DFT results

According to PBEsol ΔSCF on HSE06 geometries, a Si atom (bonded to 4 O at 1.63 to 1.64 Å; 5.1 Å into the amorphous SiO2 from the interface at the Si face (0001) of 4H-SiC) in a stack of SiO2 on the {0001} faces of 4H-SiC (structural model 4) (remark: atoms' shifts narrowly missed their lab check; one small model of the interface; the frozen core made Si's shifts 12% too large in test molecules; includes this model's interface dipole) has a Si 2p BE shift (reference: mean peak position inside the 4H-SiC) of 2.91 eV, an initial-state Si 2p binding-energy shift, referenced to the average in the 4H-SiC interior of 1.33 eV and a ΔBE(Si 2p) from final-state screening (vs. 4H-SiC interior average) of 1.58 eV.

At the rev-vdW-DF2//r2SCAN+rVV10 level, the etch step HCl(g) → Cl (on 3 Nb) + H (on 3 Nb) (HCl breaking its H-Cl bond) on bare Nb(110) surface (cell area 1.23 nm²) (remark: not checked against measurements) shows an energy of the product relative to the separated reactants of -3.40 eV.

According to rev-vdW-DF2, Ti(CH3CH(CH2)CH3)F3 adsorbed on Al-terminated γ-TiAl(110) has a shortest Ti(adsorbate)–Ti(surface) bond length of 2.70 Å, a shortest interfacial Ti–Al bond, adsorbate Ti to surface Al of 2.75 Å, a shortest interfacial C–Al bond, adsorbate C to surface Al of 2.29 Å, a shortest interfacial F–Al bond, adsorbate F to surface Al of 1.85 Å, a largest Ti-C bond length inside the adsorbate of 2.64 Å and a longest C-C bond length in the adsorbate of 1.54 Å.

At the r2SCAN level, a Zn atom (bonded to 4 O; 3.47 Å from the defect) at an O vacancy holding two H (charge +2; as one H on metal and a hydroxyl; the missing O was bonded to 2 In, 1 Ga and 1 Zn; nearest metals Ga at 1.7 Å, Zn at 2.0 Å, In at 2.6 Å, In at 2.9 Å and Ga at 3.1 Å) in low-density a-InGaZnO4 model with ρ = 5.53 g·cm⁻³ (remark: not checked against measurements; a learned potential made the glass; without the cell's charged background, about 0.2 eV higher per unit of positive charge; with the core hole its sign may differ) shows a Zn 1s XPS binding energy shift (initial-state approximation) referenced to the mean of all Zn sites in the defect-free film of 0.00 eV and an initial-state contribution to the Zn 1s binding energy shift, referenced to the same atom with no defect present of 0.02 eV.

According to PBEsol (partly with r2SCAN force constants) + T-matrix and Boltzmann transport, Cu_Ga in hexagonal gallium mononitride (charge state -1, 1 unpaired electron, free-carrier scattering neglected, directionally averaged) (remark: the same calculation in r2SCAN missed its lab check on dopants that give free carriers; the defect's scattering is probably a little low; leaves out scattering by the defect's spin or reorientation; sensitive to a small gap between the defect's levels) has a number density of defects degrading the 300 K lattice thermal conductivity by 10% of 1e+18 cm^-3 and a number density of defects degrading the 300 K lattice thermal conductivity by 50% of 2.6e+19 cm^-3.

At the r2SCAN + harmonic transition-state theory level, diffusion of interstitial Cl in trinickel aluminide (No. 221) (remark: not checked against measurements; run without spin, though r2SCAN would give the crystal moments; the small cell strains the interstitial, raising its energy; the small cell strains the saddle, raising its energy; most of the impurity would be trapped at vacancies, so a measured diffusivity would be lower) shows a log10 of the diffusion coefficient in m²/s at 100 °C of -22.5, a log10 of the diffusion coefficient in m²/s at 400 °C of -15.5, a log10 of the diffusion coefficient in m²/s at 800 °C of -12.3, an Arrhenius activation energy E_a of diffusion at 400 °C of 1.16 eV and a log10 of the diffusion pre-exponential factor D_0 (m²/s) at 400 °C of -6.8.

According to ωB97M-V//ωB97X-D3(BJ), gaseous RuCl2Br2 (name: dibromodichlororuthenium) has a proportion of Ru 4d character in the vertically ionised molecular orbital of 54 %, a proportion of Br 4p character in the vertically ionised molecular orbital of 26 %, a proportion of Cl 3p character in the vertically ionised molecular orbital of 20 % and a √⟨r²⟩ of the orbital emptied upon vertical ionization of 1.9 Å.

According to ωB97M-V//ωB97X-D3(BJ), the gas-phase abstraction WH2Cp2 + H → WHCp2 + H2 (remark: this method missed its lab check on activation energies; strong spin-orbit coupling is left out) has a 298 K activation enthalpy for the doublet channel measured from the separated-reactant asymptote of -52.1 kJ/mol.